compound  system  theory  remark  elastic stiffness C11 [GPa]  elastic stiffness C12 [GPa]  elastic stiffness C13 [GPa]  elastic stiffness C33 [GPa]  elastic stiffness C44 [GPa]
wz-GaN with a cation-site Sc concentration of 41.7%  (0001) monodomain film, in-plane biaxial strain -2%, a single quasi-random Ga28Sc20N48 configuration  DFT-PBEsol  not checked against measurements  275  148  130  244  60